{"compound": "amorphous In-Ga-Zn oxide (In:Ga:Zn = 5:1:6)", "system": "O atom (neighbours Zn at 1.95 Å (which has 4 O), In at 2.14 Å (5 O), In at 2.14 Å (4 O); 2.79 Å from the defect) at an O vacancy holding one H (charge 0; as H on metal; the missing O was bonded to 3 In and 1 Zn; nearest metals Zn at 1.9 Å, In at 2.5 Å, Zn at 2.6 Å, In at 2.6 Å and In at 2.8 Å)", "method": "HSE06 on r2SCAN geometries", "remark": "a learned potential made the glass; the structure isn't a minimum in HSE06; it may ionize in a larger cell; this form is never the stable one in HSE06", "spin-up minus spin-down s-electron count in the atomic PAW sphere [electrons]": 0.007, "p spin population ρ_p inside the atom's PAW sphere [electrons]": 0.073}
{"compound": "Ir growth on Ir(111) by thermal ALD with alternating Ir(C2H4)2Cp and N2O pulses", "system": "doses: 10 Pa for 2 s then 100 Pa for 10 s, with 5 s purges", "method": "a mean-field microkinetic model on RPBE//rev-vdW-DF2 (worse than guessing on published processes)", "remark": "this model missed its lab check; the model has no sink for the precursor's carbon, so any that stays limits growth; no growth of Ir; that may be false, as this functional puts deposition too far uphill", "net growth per cycle (GPC) of Ir at 100 °C [atoms/nm²]": 0.00, "net growth per cycle (GPC) of Ir at 200 °C [atoms/nm²]": 0.00, "net growth per cycle (GPC) of Ir at 300 °C [atoms/nm²]": -0.075}
{"compound": "ordered Hf0.5Zr0.5O2", "space_group": "Pc", "system": "complex of a H interstitial defect and an O vacancy, polar orthorhombic phase, Hf and Zr in alternate (001) planes, charge -1, on the O site with 2 Hf at 2.13 to 2.25 Å and 2 Zr at 2.13 to 2.26 Å", "method": "r2SCAN", "remark": "such values missed their lab check", "O 1s E_B(defective) − E_B(pristine) in the initial-state picture for an atom 3.0 Å from the defect centre [eV]": -0.05, "O 1s E_B(defective) − E_B(pristine) in the initial-state picture for an atom 3.1 Å from the defect centre [eV]": -0.32, "O 1s E_B(defective) − E_B(pristine) in the initial-state picture for an atom 3.2 Å from the defect centre [eV]": -0.18, "O 1s E_B(defective) − E_B(pristine) in the initial-state picture for an atom 3.5 Å from the defect centre [eV]": -0.28, "O 1s E_B(defective) − E_B(pristine) in the initial-state picture for an atom 3.6 Å from the defect centre [eV]": -0.02, "O 1s E_B(defective) − E_B(pristine) in the initial-state picture for an atom 3.7 Å from the defect centre [eV]": -0.25}
{"compound": "an O vacancy near the interface of amorphous HfO2 on amorphous InGaZn4O7", "system": "0.1 Å into the amorphous InGaZn4O7 from interface 2, at a site bonded to 2 Hf + 1 Zn", "method": "r2SCAN", "remark": "one site in one model; shallow levels aren't counted; a lower structure may be missing", "charge state stable throughout the band gap of amorphous InGaZn4O7 [e]": 2}